1. YTaB4 (#191): r2SCAN meta-GGA superconducting Tc (mu* = 0.10) 0.00 K, superconducting Tc (mu* = 0.16) 0.00 K